Task: estimate the LAK on r2SCAN geometries result for an O atom (bonded to 4 In; 2.45 Å from the defect) at interstitial H (charge -1; as H on metal; nearest metals In at 1.8 Å, In at 2.3 Å, In at 2.5 Å, In at 2.5 Å and In at 3.2 Å) in amorphous In2O3 (remark: such values missed their lab check; a learned potential made the glass; usually not the lowest form at this charge).
Answer: quadrupole coupling C_Q of ¹⁷O 1.92 MHz

Q: What does LAK on r2SCAN geometries give for an O atom (bonded to 1 In, 2 Ga and 1 Zn; 2.80 Å from the defect) at interstitial H (charge +1; as a hydroxyl; nearest metals Ga at 2.3 Å, Ga at 2.5 Å, Ga at 2.6 Å, In at 2.7 Å and In at 3.5 Å) in amorphous oxide with a metal composition of In:Ga:Zn = 2:2:1 (remark: such values missed their lab check; a learned potential made the glass; includes a lasting rearrangement of the glass)?
A: The quadrupole coupling C_Q of ¹⁷O is -3.16 MHz.

Task: estimate the LAK on r2SCAN geometries result for an O atom (bonded to 3 In; 3.81 Å from the defect) at interstitial H (charge +1; as a hydroxyl; nearest metals In at 2.5 Å, In at 2.6 Å, In at 2.7 Å, In at 2.9 Å and In at 3.0 Å) in a-In-Zn-O (cation ratio In:Zn = 5:1) (remark: such values missed their lab check; a learned potential made the glass).
Answer: quadrupole coupling C_Q of ¹⁷O 3.71 MHz

Q: What does LAK on r2SCAN geometries give for an O atom (bonded to 1 In and 3 Zn; to 4 Zn without the defect; 2.62 Å from the defect) at interstitial H (charge -1; as H on metal; nearest metals Zn at 1.7 Å, Zn at 1.7 Å, Zn at 1.8 Å, In at 2.9 Å and Zn at 3.3 Å) in amorphous oxide with a metal composition of In:Ga:Zn = 5:1:6 (remark: such values missed their lab check; a learned potential made the glass; usually not the lowest form at this charge; includes a lasting rearrangement of the glass)?
A: The quadrupole coupling C_Q of ¹⁷O is 3.23 MHz.